PBEsol+U+V predicts that CoSeO3·H2O in P2_1, No. 4 (element: Co) has an average U value from linear response theory of 7.82 eV, a mean extended Hubbard parameter V for metal–ligand pairs (linear response) of 0.90 eV and a d character of the VBM (PBEsol+U+V) of 8 %.
PBEsol+U+V predicts that Fe7Ge4O16 in P2/m, No. 10 (element: Fe) has an average U value from linear response theory of 6.90 eV, a mean extended Hubbard parameter V for metal–ligand pairs (linear response) of 0.90 eV and a d character of the VBM (PBEsol+U+V) of 17 %.
PBEsol+U+V predicts that NaCuFe2S4 in Pmn2_1, No. 31 (element: Fe) has an average U value from linear response theory of 5.91 eV, a mean extended Hubbard parameter V for metal–ligand pairs (linear response) of 0.68 eV and a d character of the VBM (PBEsol+U+V) of 47 %.
PBEsol+U+V gives RbFeSiO4 in Pna2_1, No. 33 (element: Fe) an average U value from linear response theory of 6.33 eV, a mean extended Hubbard parameter V for metal–ligand pairs (linear response) of 1.61 eV and a d character of the VBM (PBEsol+U+V) of 6 %.